Simulation summary

At the PBE0 level, the (Al<sub>Hf</sub> + Sr<sub>Hf</sub>) complex in monoclinic HfO<sub>2</sub> (remark: the host may rearrange around Al_Hf–Sr_Hf(-1)) shows a metastable double acceptor level (2-/-) above E<sub>v</sub> of 2.42 eV.